{"compound": "PdZrSe2S2", "space_group": "P-3m1", "method": "r2SCAN+rVV10", "mean atomic volume [Å³ per atom]": 22.3}